Computed values

compound  symmetry  case  functional  result
YSbS3  No. 11  for T = 600 K  r²SCAN+rVV10  median free path ℓ of the phonons that carry heat 16 nm; median phonon group velocity (heat-carrying modes) 2.4 km s⁻¹; κ-weighted median phonon relaxation time 6.4 ps
Zr2Ni2AlBi  No. 122  for T = 600 K  r2SCAN meta-GGA  3rd-order/2nd-order force ratio in percent for thermal displacements with classical statistics 17; percent of heat-carrying phonon scattering due to four-phonon processes 5; percentage contribution of tunneling to thermal conductivity 4
BeO  F-43m  -  r2SCAN meta-GGA  rms atomic displacement of beryllium per Cartesian direction at 0 K 0.055 Å; rms atomic displacement of oxygen per Cartesian direction at 0 K 0.046 Å
NbVO4  No. 13  for T = 600 K  r²SCAN+U  phonon thermal conductivity 5.3 W/m-K; lattice contribution to thermal conductivity in the isotopically pure limit 5.3 W/m-K; lattice thermal conductivity κ_L for 100 nm grains 4.3 W/m-K; lattice thermal diffusivity 1.5 mm²/s; heat capacity at constant volume (C_v) 3.49 MJ/(m³ K); C_v-weighted anharmonic phonon linewidth as % of frequency 3.9